Calculated properties

| Crystal | Space group | System | Functional | Result |
|---|---|---|---|---|
| Ag3 As1 Se4 | #31 | - | PET-MAD-S 1.6 (machine-learned potential) | mean atomic volume 25.2 A^3/atom |
| calcium lead bromide Ca2PbBr6 | - | Cl(Br) (next to 1 Ca and 2 Pb) in a sheet, 1/18 substitution | r2SCAN meta-GGA | calculated max. energy gap near E_F 4.113 eV; calculated energy separation between the highest filled and lowest empty states 4.113 eV |
| Rh-Cu compound Rh3Cu | #166 | (11-20) surface plane, 4.0 Å thick | HSE06 hybrid DFT | E_vac − E_F 4.02 eV |
| zirconium nickel germanide ZrNi3Ge2 | #194 | (10-10) surface plane, 3.4 Å thick | r2SCAN+rVV10 | E_vac − E_F 4.56 eV |
| Mg-Zn compound Mg5Zn | #187 | (11-20) surface plane, 6.3 Å thick | DFT-LDA | calculated band-gap energy 0.00 eV |
| Cu2 O3 Si1 | #36 | (110) surface plane, 4.7 Å thick | SevenNet-0 (machine-learned potential) | surface energy γ 0.51 J m⁻² |
| titanium vanadium oxide Ti3VO8 | #71 | (001) surface plane, 9.7 Å thick | r2SCAN meta-GGA | E_vac − E_F 5.42 eV |
| tantalum vanadium telluride TaV3Te8 | #187 | - | PBEsol+DMFT | maximum long-time d-shell magnetic moment in the paramagnetic phase 0.934 Bohr magnetons; max. instantaneous d moment 2.084 Bohr magnetons |
| As1 Cu3 Se4 | #121 | Ag(Cu) (site 2 of 2), 1/12 substitution | r2SCAN meta-GGA | unit-cell parameter a 5.586 Å; c 11.16 Å; average distance from the dopant site to its 4 nearest neighbors 2.577 Å; relative change in mean atomic volume 1.717 % |
| strontium copper nickel fluoride SrCuNiF6 | #5 | (100) surface plane, 10.8 Å thick | HISS | calculated band-gap energy 5.68 eV |
| Ba-Rh-In compound BaRh2In | #194 | (10-10) surface plane, 4.0 Å thick | HSE06 hybrid DFT | E_vac − E_F 2.57 eV |
| LaYCoIn | Cmc21 | - | DFT (PBEsol) | calculated band-gap energy 0.00 eV |
| Pd-Au-Ag-In compound PdAuAgIn | #119 | Cd(Pd), x_Cd = 20% | SG4 | density of electronic states g(E) within roughly 0.4 eV on either side of the Fermi level 0.337 states/eV per atom |
| indium aluminum nitride InAl3N4 | #4 | P(N) (site 1 of 4), 1/16 substitution | mTASK | calculated max. energy gap near E_F 3.428 eV; calculated energy separation between the highest filled and lowest empty states 3.428 eV |
| SrCu3 | R-3m | - | DFT (PBEsol) | density of electronic states g(E) within roughly 0.2 eV on either side of the Fermi level 0.404 states/eV per atom; average v_F 6.448 10⁵ m/s |
| cobalt chromium telluride CoCr2Te4 | #12 | (001) surface plane, 11.6 Å thick | PBEsol+DMFT | calculated band-gap energy 0.00 eV |